DFT results

Within PBE+D3(BJ), Hf3Zr2Se10 in P-3m1 (+1% biaxial strain in the (0001) plane) is found to have a cell parameter a of 3.765 Å, a unit-cell edge length c of 30.20 Å, a calculated density of 6.752 g/cc, an average nearest-neighbor distance of 2.684 Å, a minimum distance from Se to its nearest neighbors of 2.679 Å and a d_max from Se to its first coordination shell of 2.690 Å.

monoclinic ordered Zr0.5Ti0.5MoSi4 in Pm, monoclinic was studied in DFT-r2SCAN, where its volume per atom equals 14.8 Å^3/atom.

Within rev-vdW-DF2, monoclinic ordered ZrSi0.75Ge0.25 in P2/m, monoclinic is found to have a volume per atom of 18.7 Å^3/atom.

rhombohedral Hg2NI in R3m, rhombohedral (at 2 GPa) was studied in PET-MAD-S 1.6 (machine-learned potential), where its volume per atom equals 24.8 Å^3/atom.

Within rVV10, L10 PdPt in P4/mmm, tetragonal ((001) plane strained biaxially by -1.5%, remaining dimensions unchanged) (remark: without LO-TO splitting) is found to have a highest optical phonon frequency at Γ of 209 cm⁻¹.

cubic strontium zirconium tin oxide (Sr2ZrSnO6) in Fm-3m, cubic was studied in SevenNet-0 (machine-learned potential), where its volume per atom equals 14.3 Å^3/atom.

monoclinic niobium zirconium carbide (Nb4Zr2C3) in C2/m, monoclinic was studied in DFT-PBE, where its E_form equals -0.55 eV atom⁻¹.

Within PW91, trigonal Al2MgCSi in P3m1, trigonal (at 3 GPa) is found to have a volume per atom of 14.9 Å^3/atom.

monoclinic indium gallium aluminum nitride (InGa3Al3N7) in Cm, monoclinic was studied in DFT-PBEsol, where its electron effective mass m* equals 0.21 m_e.

TaHfC2 in P4/mmm (on the lattice of TaNbC2) was studied in DFT-PBE, where its density of states within about 0.2 eV of the Fermi energy equals 0.257 states/eV per atom and its average vF equals 8.203 10⁵ m/s.

Within DFT (LDA), zincite (ZnO) is found to have a calculated E_gap of 0.73 eV. Experimentally, it has a band gap of 3.37 eV (300 K).

Within GFN1-xTB (tight binding), orthorhombic ordered GaP0.75Sb0.25 in Amm2, orthorhombic (in the unit cell of Ga4P3As) (remark: without LO-TO splitting) is found to have a highest optical phonon frequency at Γ of 339 cm⁻¹.

Within MACE-MPA-0 (machine-learned potential), trigonal Pb3SSeTe in P3m1, trigonal is found to have an elastic stiffness constant C44 of 31.23 GPa, a VRH Poisson's ratio of 0.284, a vL (polycrystal) of 3.044 km/s, an aggregate shear-wave velocity VS of 1.672 km/s and an elastic Debye temperature θD of 176.9 K.

Within DFT-PBEsol, cubic cobalt nickel silicide (CoNi3Si8) in Pm-3m, cubic is found to have an E_form of -0.52 eV atom⁻¹.

Within DFT-PBE, tetragonal strontium titanium vanadium oxide (Sr2TiVO6) in P4/mmm, tetragonal is found to have a cell parameter a of 5.531 Å, a unit-cell edge length c of 3.898 Å, a calculated density of 5.152 g/cc, an average nearest-neighbor distance of 2.104 Å, a minimum distance from Sr to its nearest neighbors of 2.761 Å and a d_max from Sr to its first coordination shell of 2.766 Å.

Within DFT-HSE06, MnZn2S3 in I-4m2 is found to have a highest spin moment of any atom of 4.136 μB.

Within PW91, trigonal ordered Sn0.5Si0.5C in P3m1, trigonal (-1% uniaxial deformation along [0001]) is found to have a calculated E_gap of 0.90 eV.

trigonal ordered AlSe0.25S0.75 in P-3m1, trigonal (P-3m1 configuration, 17% heteroatomic pairs) was studied in RPBE+D3, where its hole effective mass (harmonic mean over directions) equals 0.647 m_e and its energy relative to the P3m1 ordering equals 0.005 meV per atom.

Within PBE0, trigonal Zn6S5Te in P3m1, trigonal is found to have a calculated direct gap Eg,dir of 1.760 eV.

Within DFT-PBEsol, cubic potassium rubidium vanadium fluoride (KRbVF6) in F-43m, cubic is found to have a volume per atom of 20.3 Å^3/atom.

Within DFT-PBE, SnGeSb4Te8 in C2/m (-0.8% biaxial strain in the (100) plane) is found to have a volume per atom of 30.9 Å^3/atom.

tetragonal TeMoO6 in P4mm, tetragonal was studied in DFT-PBEsol, where its calculated density equals 4.855 g/cc, its average nearest-neighbor distance equals 1.850 Å, its cell parameter a equals 5.331 Å, its unit-cell edge length c equals 3.847 Å and its average nearest-neighbor distance at the 5-coordinate Te site equals 1.903 Å.

Within PET-MAD-S 1.6 (machine-learned potential), rhombohedral Sn6GeC9 in R3m, rhombohedral is found to have an E_form of 1.03 eV atom⁻¹.

Within DFT-PBE, tetragonal Li3SeS2 in P4/mmm, tetragonal is found to have a cell parameter a of 2.948 Å, a unit-cell edge length c of 10.99 Å, a calculated density of 2.849 g/cc, an average nearest-neighbor distance of 2.685 Å, a minimum distance from Se to its nearest neighbors of 2.948 Å and a d_max from Se to its first coordination shell of 3.004 Å.